Simulation summary

Al4Cu2MoNb [P-4m2] by r2SCAN -> volume per atom 15 Å³/atom
Pt3Ba2 [P-3m1] by PET-OMat-S (machine-learned potential) -> volume per atom 36 Å³/atom
Hf2Ta2CN3 [P4mm] by vdW-DF3-opt2 -> volume per atom 11 Å³/atom
HfSeTe [P3m1], +2% biaxial strain in the (0001) plane by optB88-vdW -> volume per atom 29 Å³/atom
PbTl2HgCl4 [C2/m] by SOGGA -> volume per atom 29 Å³/atom
MgCN2 [R-3m] by PBEsol -> volume per atom 11 Å³/atom
LaRu2Si2N [I4/mmm], -1.5% uniaxial strain along [110] by optB88-vdW -> volume per atom 16 Å³/atom
Bi2Ni2LaBa [P-3m1] by PBEsol -> volume per atom 26 Å³/atom